DFT results

Within HSE06, Ca3CoIn3Sn2 (space group P-62m) is found to have a density of states N(E) averaged over approximately EF ± 0.4 eV of 0.259 states/eV per atom.

Within r2SCAN, a neutral Cu monovacancy (VCu) (6-fold site) in Cu4GaP10 (space group R3m) (30-atom cell) is found to have a density of states N(E) averaged over approximately EF ± 0.4 eV of 0.368 states/eV per atom.

Within HSE06, substitutional Cl on the N site (ClN) in Y9In3N2 (space group P-3m1) (1 in 4) is found to have a density of states N(E) averaged over approximately EF ± 0.4 eV of 0.638 states/eV per atom.

Substitutional Sb on the Bi site (SbBi) in Pt5InBi (space group P4/mmm) (1 in 4) was studied in r2SCAN+SOC, where its density of states N(E) averaged over approximately EF ± 0.4 eV equals 0.342 states/eV per atom.